First-principles data

compound; case; functional; remark; mean initial-state ΔEB(O 1s) relative to the same atoms with no defect [eV]
glassy InGaZnO4; "13 O atoms (those within 4 Å of the defect) at an O vacancy holding one H (charge +1; as H on metal; the missing O was bonded to 2 In and 1 Zn; nearest metals In at 2.0 Å, In at 2.2 Å, Zn at 2.6 Å, Ga at 3.4 Å and Ga at 3.6 Å)"; DFT-r2SCAN; "not checked against measurements; a learned potential made the glass; includes a lasting rearrangement of the glass; without the cell's charged background, about 0.2 eV higher per unit of positive charge"; 0.09